With mTASK, we obtain for trigonal Ce2O2S (P-3m1) (lattice fixed to that of Sm2O2S) an average DOS within approximately ±0.2 eV of the Fermi level of 0.822 states/eV per atom, a spin polarization ratio near the Fermi energy of 100 % and a largest atomic spin magnetic moment of 0.914 μB.
With r2SCAN meta-GGA, we obtain for L12 TiIr3 (Pm-3m) (at 2 gigapascals) an average DOS within approximately ±0.2 eV of the Fermi level of 0.650 states/eV per atom and a mean Fermi velocity ⟨vF⟩ of 4.924 10⁵ m/s.
Calculations on Mg2ZrRh4Ge (P4/mmm) with r²SCAN+SOC yield an average DOS within approximately ±0.2 eV of the Fermi level of 0.254 states/eV per atom.
With HSE06 hybrid DFT, we obtain for monoclinic Sr2IrCd (Cm) an average DOS within approximately ±0.2 eV of the Fermi level of 0.646 states/eV per atom, a mean Fermi velocity ⟨vF⟩ of 4.332 10⁵ m/s, a shear modulus (VRH average) of 7.19 GPa, an aggregate Young's modulus Y (VRH) of 19.54 GPa, an isotropic Poisson ratio (VRH) of 0.359 and a vL (polycrystal) of 2.424 km/s.
Calculations on tetragonal Ca2Sn2SiP (P4mm) with DFT (PBEsol) yield an average DOS within approximately ±0.2 eV of the Fermi level of 0.399 states/eV per atom, a shear modulus (VRH average) of 24.12 GPa, an aggregate Young's modulus Y (VRH) of 61.05 GPa, a second-order elastic constant C11 of 72.92 GPa, a second-order elastic constant C12 of 43.65 GPa and a second-order elastic constant C13 of 16.23 GPa.
Calculations on Hf3Te (Pm-3m) with r2SCAN meta-GGA yield an average DOS within approximately ±0.2 eV of the Fermi level of 0.915 states/eV per atom, a mean Fermi velocity ⟨vF⟩ of 3.769 10⁵ m/s, a directionally averaged bare plasma frequency of 4.670 eV and a (ρλ)_avg over directions of 11.29 10⁻¹⁶ Ω m².
With HSE06 hybrid DFT, we obtain for rhombohedral Sc2ZrN2 (R-3m) an average DOS within approximately ±0.2 eV of the Fermi level of 0.384 states/eV per atom.
Calculations on ZnYSn2 (P4/mmm) (on the lattice of MgYSn2) with HSE06 hybrid DFT (remark: doubtful: the k-mesh, or the interpolation on it, may be too coarse) yield an average DOS within approximately ±0.2 eV of the Fermi level of 0.412 states/eV per atom and a mean Fermi velocity ⟨vF⟩ of 7.427 10⁵ m/s.
Calculations on RuCuP (F-43m) (on the lattice of RuPdP) with r2SCAN meta-GGA yield an average DOS within approximately ±0.2 eV of the Fermi level of 0.513 states/eV per atom and a mean Fermi velocity ⟨vF⟩ of 6.086 10⁵ m/s.
With r2SCAN meta-GGA, we obtain for orthorhombic MnCo (Pmma) (at 8 gigapascals) an average DOS within approximately ±0.2 eV of the Fermi level of 0.799 states/eV per atom and a mean Fermi velocity ⟨vF⟩ of 3.219 10⁵ m/s.
With r²SCAN+SOC, we obtain for orthorhombic B3AlN3As (Amm2) (at 1.5 gigapascals) an average DOS within approximately ±0.2 eV of the Fermi level of 0.094 states/eV per atom.
With DFT (PBEsol), we obtain for AgAl3 (C2/c) an average DOS within approximately ±0.2 eV of the Fermi level of 0.353 states/eV per atom.